Calculated properties

| formula | space group | case | functional | remark | result |
|---|---|---|---|---|---|
| Nb2O2IBr3 | P1 | - | HSE06+D3(BJ) | - | formation energy from the elements -1.74 eV per atom |
| BaVNiSb2 (barium vanadium nickel antimonide) | I-4m2 | - | r2SCAN+rVV10 | - | atomic volume 25.0 Å^3/atom |
| HgZn3Se2Te2 | R3m | uniaxially strained by +1% along [1-100] | r2SCAN | - | cell parameter along the c axis 41.94 Å; density 6.151 g/cm³; mean NN distance 2.554 Å; minimum first-shell coordination distance d_min of Se 2.451 Å; longest center-to-vertex distance in the Se coordination polyhedron 2.637 Å; mean strain normal to the load axis -0.293 % |
| CuSnGe2O6 | R3 | - | r2SCAN+rVV10 | - | DOS within ~0.2 eV of E_F 0.261 states/eV per atom |
| BaGa4Zn3 | P4/mmm | - | PBEsol | - | bulk modulus B_0 59 GPa |
| SnGe | P-6m2 | +1.5% uniaxial strain along [0001] | PBEsol | - | theoretical energy band gap 0.00 eV |
| Sr3Y4O9 (strontium yttrium oxide) | R3 | - | r2SCAN | - | electron effective mass m* 0.46 m_e |
| barium thiosilicate | P21/m | - | PBEsol | - | Debye temperature from elastic constants 241.5 K |
| Ba3S2Te | P-3m1 | - | PET-OMAD-S (machine-learned potential) | - | formation energy from the elements -1.97 eV per atom |
| Al6Si5 (aluminum silicide) | R-3c | -1.6% (0001) biaxial strain | MACE-MPA-0 (machine-learned potential) | without LO-TO splitting | highest Γ-point phonon frequency 383 cm⁻¹ |
| KLuO2 (potassium lutetium oxide) | P63/mmc | - | r2SCAN+D3(BJ)-ATM | without LO-TO splitting | highest Γ-point phonon frequency 516 cm⁻¹ |
| BaAl2Se2Te2 | Cccm | uniaxially strained by +1% along [100] | PET-OMAD-S (machine-learned potential) | - | energy difference ΔE with respect to the unstrained lattice 0.563 meV per atom; uniaxial stress σ (positive in tension) 0.576 GPa |